Simulation summary

A Sb dopant on a Zn site in GaInO4Zn (R3m) was studied in DFT-r2SCAN, where its unpaired electron number in the q = +3 state equals 0.0, its unpaired electron number in the q = +2 state equals 1, its unpaired electron number in the q = +1 state equals 0.0 and its Sb local moment for q = +2 (PAW sphere) equals 0.16 Bohr magnetons.
Within DFT-r2SCAN, an Ag dopant on a Si site in α-N4Si3 (Wyckoff 6c, CN = 4 (N), d_avg = 1.74 Å) (remark: the spin is unsure) is found to have an unpaired electron number in the q = -2 state of 1, an unpaired electron number in the q = -3 state of 0.0 and an Ag local moment for q = -2 (PAW sphere) of 0.34 Bohr magnetons.
Ti in an interstitial position in sphalerite TeZn was studied in r²SCAN+rVV10 (remark: the spin is unsure; a lower state may be missing), where its unpaired electron number in the q = +2 state equals 2, its unpaired electron number in the q = +1 state equals 3, its Ti local moment for q = +2 (PAW sphere) equals 1.54 Bohr magnetons and its Ti local moment for q = +1 (PAW sphere) equals 1.92 Bohr magnetons.
Within DFT-r2SCAN, Hf on Pb's site in Pb2ZrTiO6 (R3m) (on the 3a site with 9 O neighbours at a mean 2.77 Å) (remark: a lower state may be missing; the spin is unsure) is found to have an unpaired electron number in the q = +2 state of 0.0 and an unpaired electron number in the q = +1 state of 1.
A Ta dopant on a Si site in 4H-CSi (P6_3mc) (Wyckoff 2a site, 4-fold coordinated by C, mean neighbour distance 1.88 Å) was studied in DFT-r2SCAN, where its unpaired electron number in the q = +1 state equals 0.0 and its unpaired electron number in the q = 0 state equals 1.
A P dopant on a Ta site in orthorhombic N5Ta3 (8f site, 6-fold N coordination, ⟨d⟩ = 2.09 Å) was studied in DFT-r2SCAN, where its unpaired electron number in the q = +4 state equals 0.0, its unpaired electron number in the q = +3 state equals 1, its unpaired electron number in the q = +2 state equals 0.0 and its unpaired electron number in the q = 0 state equals 0.0.
Fe in an interstitial position in monoclinic O2Zr (P2_1/c) was studied in DFT-r2SCAN (remark: a lower state may be missing), where its unpaired electron number in the q = +4 state equals 4, its unpaired electron number in the q = +3 state equals 3, its unpaired electron number in the q = 0 state equals 2, its unpaired electron number in the q = -1 state equals 1, its unpaired electron number in the q = -2 state equals 0.0 and its Fe local moment for q = +4 (PAW sphere) equals 3.12 Bohr magnetons.
A Cr dopant on a Si site in α-quartz O2Si (P3_221) was studied in DFT-r2SCAN, where its unpaired electron number in the q = +2 state equals 0.0, its unpaired electron number in the q = +1 state equals 1, its unpaired electron number in the q = 0 state equals 2, its unpaired electron number in the q = -1 state equals 3, its unpaired electron number in the q = -2 state equals 4 and its Cr local moment for q = +1 (PAW sphere) equals 0.93 Bohr magnetons.
A substitutional Hf dopant in diamond cubic Si (Fd-3m) was studied in DFT-r2SCAN, where its unpaired electron number in the q = +2 state equals 0.0, its unpaired electron number in the q = +1 state equals 1, its unpaired electron number in the q = 0 state equals 0.0 and its Hf local moment for q = +1 (PAW sphere) equals 0.24 Bohr magnetons.
Au in an interstitial position in cubic O3Y2 (Ia-3) was studied in DFT-r2SCAN (remark: the spin is unsure; a lower state may be missing), where its unpaired electron number in the q = +4 state equals 1, its unpaired electron number in the q = +3 state equals 0.0, its unpaired electron number in the q = +1 state equals 0.0 and its Au local moment for q = +4 (PAW sphere) equals 0.26 Bohr magnetons.
Within r²SCAN+rVV10, a Re dopant on an In site in zinc-blende AsIn (F-43m) (remark: the spin is unsure) is found to have an unpaired electron number in the q = +2 state of 2, an unpaired electron number in the q = +1 state of 1, an unpaired electron number in the q = 0 state of 0.0, a Re local moment for q = +2 (PAW sphere) of 1.34 Bohr magnetons and a Re local moment for q = +1 (PAW sphere) of 0.69 Bohr magnetons.
Within r²SCAN+rVV10, Cr in an interstitial position in α-GeTe (remark: a lower state may be missing) is found to have an unpaired electron number in the q = +2 state of 4, an unpaired electron number in the q = +1 state of 5, an unpaired electron number in the q = 0 state of 4, a Cr local moment for q = +2 (PAW sphere) of 3.25 Bohr magnetons, a Cr local moment for q = +1 (PAW sphere) of 3.42 Bohr magnetons and a Cr local moment for q = 0 (PAW sphere) of 3.28 Bohr magnetons.
A substitutional H dopant in cubic diamond (C) was studied in DFT-r2SCAN (remark: the spin is unsure), where its unpaired electron number in the q = +1 state equals 0.0, its unpaired electron number in the q = 0 state equals 1, its unpaired electron number in the q = -1 state equals 2, its unpaired electron number in the q = -2 state equals 1, its H local moment for q = 0 (PAW sphere) equals 0.00 Bohr magnetons and its H local moment for q = -1 (PAW sphere) equals 0.00 Bohr magnetons.
A Ge dopant on a P site in zinc-blende BP was studied in DFT-r2SCAN, where its unpaired electron number in the q = 0 state equals 1, its unpaired electron number in the q = -1 state equals 0.0 and its Ge local moment for q = 0 (PAW sphere) equals 0.07 Bohr magnetons.
Within DFT-r2SCAN, an O dopant on a P site in 3C-GaP is found to have an unpaired electron number in the q = +1 state of 0.0, an unpaired electron number in the q = 0 state of 1, an unpaired electron number in the q = -1 state of 0.0 and an O local moment for q = 0 (PAW sphere) of 0.05 Bohr magnetons.
In on Si's site in Si2CN4 (Aea2) was studied in DFT-r2SCAN, where its unpaired electron number in the q = 0 state equals 1, its unpaired electron number in the q = -1 state equals 0.0 and its unpaired electron number in the q = -3 state equals 0.0.
Within r²SCAN+rVV10, an In dopant on a Mo site in 3R-MoS2 (remark: the spin is unsure) is found to have an unpaired electron number in the q = -2 state of 1, an unpaired electron number in the q = -3 state of 0.0 and an In local moment for q = -2 (PAW sphere) of 0.02 Bohr magnetons.
Within DFT-r2SCAN, Sb on Ga's site in CuAu-ordered GaAlAs2 (P-4m2) (an ordered alloy) is found to have an unpaired electron number in the q = +2 state of 0.0, an unpaired electron number in the q = +1 state of 1, an unpaired electron number in the q = 0 state of 0.0 and a Sb local moment for q = +1 (PAW sphere) of 0.08 Bohr magnetons.
An Y dopant on a Sc site in Al7N8Sc (Cm) (ordered alloy) was studied in DFT-r2SCAN, where its unpaired electron number in the q = +1 state equals 1 and its unpaired electron number in the q = 0 state equals 0.0.
Within DFT-r2SCAN, a Si dopant on a N site in α-GaN (remark: the spin is unsure) is found to have an unpaired electron number in the q = +5 state of 0.0, an unpaired electron number in the q = +2 state of 3, an unpaired electron number in the q = +1 state of 2, an unpaired electron number in the q = 0 state of 1, an unpaired electron number in the q = -1 state of 0.0 and a Si local moment for q = +2 (PAW sphere) of 0.59 Bohr magnetons.
Interstitial Mg in ferroelectric LiNbO3 (R3c) was studied in DFT-r2SCAN (remark: a lower state may be missing), where its unpaired electron number in the q = +1 state equals 1.
A Re dopant on a Si site in zinc-blende GeSi was studied in DFT-r2SCAN (remark: the spin is unsure), where its unpaired electron number in the q = +1 state equals 2, its unpaired electron number in the q = 0 state equals 1, its unpaired electron number in the q = -1 state equals 0.0, its Re local moment for q = +1 (PAW sphere) equals 1.74 Bohr magnetons and its Re local moment for q = 0 (PAW sphere) equals 0.88 Bohr magnetons.
An As dopant on an O site in cuprite Cu2O was studied in DFT-r2SCAN, where its unpaired electron number in the q = 0 state equals 1, its unpaired electron number in the q = -1 state equals 0.0 and its As local moment for q = 0 (PAW sphere) equals 0.14 Bohr magnetons.
Interstitial H in BN (F-43m) was studied in DFT-r2SCAN, where its unpaired electron number in the q = +1 state equals 0.0, its unpaired electron number in the q = 0 state equals 1, its unpaired electron number in the q = -1 state equals 0.0 and its H local moment for q = 0 (PAW sphere) equals 0.06 Bohr magnetons.
Within DFT-r2SCAN, an Ir dopant on a Ti site in rutile (O2Ti) (remark: the spin is unsure) is found to have an unpaired electron number in the q = +2 state of 3, an unpaired electron number in the q = +1 state of 2, an unpaired electron number in the q = 0 state of 1, an unpaired electron number in the q = -1 state of 0.0, an Ir local moment for q = +2 (PAW sphere) of 1.50 Bohr magnetons and an Ir local moment for q = +1 (PAW sphere) of 1.10 Bohr magnetons.
Within DFT-r2SCAN, a Cu dopant on a Ti site in tetragonal O3PbTi (remark: the spin is unsure) is found to have an unpaired electron number in the q = -1 state of 2, an unpaired electron number in the q = -2 state of 1 and an unpaired electron number in the q = -3 state of 0.0.
A Ru dopant on a Ga site in Al7GaN8 (Cm) (ordered alloy) was studied in DFT-r2SCAN (remark: the spin is unsure), where its unpaired electron number in the q = +3 state equals 2, its unpaired electron number in the q = +2 state equals 1, its unpaired electron number in the q = +1 state equals 0.0, its unpaired electron number in the q = 0 state equals 1, its unpaired electron number in the q = -2 state equals 3 and its Ru local moment for q = +3 (PAW sphere) equals 1.14 Bohr magnetons.
W on Ge's site in cristobalite-like GeSe2 (I-42d) was studied in r²SCAN+rVV10 (remark: the spin is unsure), where its unpaired electron number in the q = +2 state equals 0.0, its unpaired electron number in the q = +1 state equals 1, its unpaired electron number in the q = 0 state equals 0.0 and its W local moment for q = +1 (PAW sphere) equals 0.69 Bohr magnetons.
Au on W's site in 2H-WSe2 (P63/mmc) was studied in r²SCAN+rVV10 (remark: the spin is unsure), where its unpaired electron number in the q = +1 state equals 0.0, its unpaired electron number in the q = 0 state equals 1 and its Au local moment for q = 0 (PAW sphere) equals 0.02 Bohr magnetons.
A Mo dopant on an Y site in Al5O12Y3 garnet was studied in DFT-r2SCAN (remark: the spin is unsure), where its unpaired electron number in the q = +3 state equals 0.0, its unpaired electron number in the q = +2 state equals 1, its unpaired electron number in the q = +1 state equals 2, its unpaired electron number in the q = 0 state equals 3, its unpaired electron number in the q = -1 state equals 0.0 and its Mo local moment for q = +2 (PAW sphere) equals 0.95 Bohr magnetons.
Re on Mo's site in 2H-MoTe2 (P63/mmc) was studied in r²SCAN+rVV10 (remark: the spin is unsure), where its unpaired electron number in the q = +1 state equals 0.0, its unpaired electron number in the q = 0 state equals 1 and its Re local moment for q = 0 (PAW sphere) equals 0.56 Bohr magnetons.
Within DFT-r2SCAN, Zn in an interstitial position in wurtzite BeO (remark: the spin is unsure; a lower state may be missing; the guest may have taken a host atom's site) is found to have an unpaired electron number in the q = +2 state of 0.0, an unpaired electron number in the q = +1 state of 1 and a Zn local moment for q = +1 (PAW sphere) of 0.14 Bohr magnetons.